DFT results

gallium orthovanadate (Cmcm, orthorhombic), [100] axis strained uniaxially by +1.5% by r2SCAN meta-GGA -> energy relative to the unstrained cell 1.630 meV/atom, uniaxial stress, positive in tension 3.106 GPa
bismuth iridate (Fd-3m, cubic) by WC -> density of states within about 0.4 eV of the Fermi level 0.349 states/eV per atom
La-Au-Cu-Pt compound La2Au2CuPt3 (Cm, monoclinic), biaxially strained by +2.4% in the (001) plane by PET-OMat-S (machine-learned potential) -> volume 21.2 Å³/atom
Ir2CoNiAl4 (P4/mmm) by MACE-MPA-0 (machine-learned potential) -> bulk modulus 214 GPa
lithium nickel nitride Li4NiN2 (Immm, orthorhombic) by GGA-PBEsol (remark: not the ground state) -> formation energy -0.32 eV/atom
Mg2AgGaSeS3 (Cm, monoclinic) by SevenNet-0 (machine-learned potential) -> shear modulus (Hill average) 17.18 GPa, Young's modulus (Hill average) 46.35 GPa, Poisson's ratio (Hill average) 0.349, longitudinal speed of sound in a polycrystal 4.577 km/s, transverse speed of sound in a polycrystal 2.205 km/s, elastic Debye temperature 257.4 K
MgZnSi2P4O16 (C2/m, monoclinic) by HSE06 hybrid DFT -> calculated band gap 6.38 eV
Mg-In compound MgIn2 (I4/mmm, tetragonal) by GGA-PBEsol -> volume 23.5 Å³/atom
SbSe2 (C2) by DFT-LDA -> hole mass (harmonic mean over directions) 0.227 m_e
barium bismuth scandium oxide BaBi2Sc2O7 (R32, rhombohedral) by GGA-PBEsol -> hole mass (harmonic mean over directions) 2.717 m_e
Lu3MnFeSb3O14 (R-3m, rhombohedral) by PBEsol+DMFT (remark: not the ground state) -> largest lasting moment of a d shell in the paramagnet 4.827 μB, largest instantaneous moment of a d shell 4.845 μB
Sc3CoCu2 (P4/mmm) by MACE-MPA-0 (machine-learned potential) -> bulk modulus 88 GPa
cadmium lead selenide Cd3Pb2Se5 (Imm2, orthorhombic) by mBEEF -> hole mass (harmonic mean over directions) 0.907 m_e
AgGaSO (C2, monoclinic) by GW (G₀W₀@r²SCAN) (remark: doubtful: a label or description may not fit the structure that was computed) -> calculated band gap 1.21 eV
MnC18N5H16O4 (P-1, triclinic), [001] axis strained uniaxially by +1.5% by RS-DDH -> net magnetic moment 0.09 μB/atom
YSc4InN6 (P2/m) by PET-MAD-S 1.6 (machine-learned potential) -> shear modulus (Hill average) 134.4 GPa, Young's modulus (Hill average) 322.6 GPa, Poisson's ratio (Hill average) 0.200, longitudinal speed of sound in a polycrystal 8.178 km/s, transverse speed of sound in a polycrystal 5.008 km/s, elastic Debye temperature 717.5 K